Within DFT (r2SCAN), Sn substituting for Si at the coincidence interface of Si-terminated CoSi2(111) with β-Si3N4(0001) (one solute atom per 0.49 nm², matched at 4:1 surface cells, rotated by 0°, Si3N4 strained by -1.2% and -1.2%) (remark: not checked against measurements; an idealized interface, with no sites tried inside the Si3N4; depends on the coverage, as the cell is narrow; the fracture surfaces are metastable) is found to have a free-surface segregation energy from a substitutional site in bulk CoSi$_2$ (negative if bound), solute on the CoSi$_2$ fracture surface of -1.88 eV. Co_Si at the CoSi$_2$(111)/Ti(0001) coincidence interface (Si-terminated CoSi$_2$) (one antisite atom per 0.86 nm², matched at 7:12 surface cells, rotated by 10.9°, Ti strained by -2.2% and -2.2%) was studied in DFT (r2SCAN) (remark: not checked against measurements; an idealized interface, with no sites tried inside the Ti; the partner has distorted; the host has moments that may be an artifact; the interface was relaxed in a higher electronic state; the conductor would break within itself first), where its free-surface segregation energy from a substitutional site in bulk CoSi2 (negative if bound) (antisite atom on the Ti fracture surface) equals 0.44 eV.